{"formula": "In-Zn-O in the amorphous phase (In:Zn at. ratio 1:1)", "case": "O atom (neighbours Zn at 1.87 Å (which has 2 O), Zn at 1.92 Å (4 O), In at 2.11 Å (6 O); 3.26 Å from the defect) at an O vacancy holding one H (charge 0; as H on metal; the missing O was bonded to 1 In and 2 Zn; nearest metals Zn at 1.8 Å, Zn at 1.9 Å, In at 2.7 Å, Zn at 3.2 Å and Zn at 3.7 Å)", "xc": "HSE06 on r2SCAN geometries", "remark": "a learned potential made the glass; this form is never the stable one in HSE06", "site-projected s spin magnetisation (PAW sphere) [electrons]": 0.002, "atomic p spin population (PAW sphere) [electrons]": 0.036}
{"formula": "non-crystalline InGaZnO₄ formed by cooling at 3 kelvin per picosecond", "case": "O atom (neighbours Ga at 1.87 Å (which has 3 O), Ga at 1.94 Å (3 O), Zn at 2.21 Å (4 O), In at 2.34 Å (5 O); 2.79 Å from the defect) at an O vacancy holding one H (charge 0; as H on metal; the missing O was bonded to 1 In and 2 Ga; nearest metals Ga at 1.8 Å, Ga at 2.2 Å, In at 2.4 Å, In at 3.2 Å and In at 3.7 Å)", "xc": "HSE06 on r2SCAN geometries", "remark": "a learned potential made the glass; it may ionize in a larger cell; this form is never the stable one in HSE06", "site-projected s spin magnetisation (PAW sphere) [electrons]": 0.008, "atomic p spin population (PAW sphere) [electrons]": 0.041}
{"formula": "Ga-Zn-O in the amorphous phase (Ga:Zn at. ratio 1:1)", "case": "O atom (neighbours Ga at 1.89 Å (which has 3 O), Ga at 1.90 Å (4 O), Zn at 1.95 Å (4 O); 3.06 Å from the defect) at an O vacancy with one H 3.2 Å away (charge 0; as H on metal; the missing O was bonded to 2 Ga and 1 Zn; the metals nearest to the vacant site are Ga at 1.6 Å, Zn at 1.7 Å, Zn at 2.6 Å, Ga at 3.1 Å and Ga at 3.2 Å)", "xc": "HSE06 on r2SCAN geometries", "remark": "a learned potential made the glass; this form is never the stable one in HSE06", "site-projected s spin magnetisation (PAW sphere) [electrons]": 0.005, "atomic p spin population (PAW sphere) [electrons]": 0.048}
{"formula": "amorphous In-Ga oxide (In:Ga = 1:1)", "case": "In atom (neighbours O at 2.11, 2.11, 2.13, 2.17, 2.27 and 2.37 Å; nearest metal In at 3.16 Å; 4.71 Å from the defect) at an O vacancy holding one H (charge 0; as H on metal; the missing O was bonded to 2 In and 1 Ga; nearest metals Ga at 2.0 Å, In at 2.0 Å, In at 2.1 Å, In at 3.7 Å and Ga at 3.7 Å)", "xc": "r2SCAN meta-GGA", "remark": "a learned potential made the glass; it may ionize in a larger cell; this form is never the stable one in HSE06", "site-projected s spin magnetisation (PAW sphere) [electrons]": 0.006, "atomic p spin population (PAW sphere) [electrons]": 0.001, "d contribution to the atomic spin moment inside the PAW sphere [electrons]": 0.001}
{"formula": "amorphous mixed oxide of indium, gallium and zinc in the atomic proportions 1:3:2", "case": "O atom (neighbours Ga at 1.85 Å (which has 4 O), Ga at 2.13 Å (5 O), In at 2.22 Å (4 O), In at 2.61 Å (4 O); 2.95 Å from the defect) at an O vacancy with one H 2.4 Å away (charge 0; as H on metal; the missing O was bonded to 2 In, 1 Ga and 1 Zn; the metals nearest to the vacant site are In at 2.0 Å, In at 2.1 Å, Ga at 2.2 Å, Zn at 2.5 Å and Zn at 3.6 Å)", "xc": "HSE06 on r2SCAN geometries", "remark": "a learned potential made the glass; this form is never the stable one in HSE06", "site-projected s spin magnetisation (PAW sphere) [electrons]": 0.016, "atomic p spin population (PAW sphere) [electrons]": 0.062}
{"formula": "amorphous Ga₂O₃ (a-Ga₂O₃)", "case": "O atom (neighbours Ga at 1.83 Å (which has 5 O), Ga at 1.83 Å (4 O), Ga at 1.93 Å (4 O); 2.93 Å from the defect) at an O vacancy holding one H (charge 0; as H on metal; the missing O was bonded to 3 Ga; nearest metals Ga at 1.6 Å, Ga at 1.8 Å, Ga at 2.3 Å, Ga at 3.3 Å and Ga at 3.7 Å)", "xc": "LAK on r2SCAN geometries", "remark": "a learned potential made the glass; this form is never the stable one in HSE06", "site-projected s spin magnetisation (PAW sphere) [electrons]": 0.011, "atomic p spin population (PAW sphere) [electrons]": 0.044}
{"formula": "amorphous mixed oxide of indium, gallium and zinc in the atomic proportions 1:3:6", "case": "In atom (neighbours O at 2.08, 2.21, 2.23, 2.24, 2.25 and 2.25 Å; nearest metal Zn at 3.08 Å; 5.99 Å from the defect) at an O vacancy holding one H (charge 0; as H on metal; the missing O was bonded to 1 In, 1 Ga and 2 Zn; nearest metals Ga at 1.9 Å, Zn at 2.0 Å, Zn at 2.3 Å, In at 2.8 Å and Ga at 3.6 Å)", "xc": "HSE06 on r2SCAN geometries", "remark": "a learned potential made the glass; it may ionize in a larger cell; this form is never the stable one in HSE06", "site-projected s spin magnetisation (PAW sphere) [electrons]": 0.002, "atomic p spin population (PAW sphere) [electrons]": 0.000, "d contribution to the atomic spin moment inside the PAW sphere [electrons]": 0.000}